Calculations on Cu2MgSiTe3S in #8 with GW (G0W0 from r2SCAN) yield a calculated Eg of 1.90 eV.